{"compound": "SnHgS2", "space_group": "P-3m1", "method": "DFT-PBEsol", "volume per atom [Å³/atom]": 25.1}
{"compound": "BaSrSb2O7", "space_group": "Amm2", "method": "DFT (r2SCAN)", "volume per atom [Å³/atom]": 14.5}